| formula | symmetry | functional | volume [Å³/atom] |
|---|---|---|---|
| La₂Bi₂Ti₃O₁₂ | Aea2 | r2SCANh | 12.8 |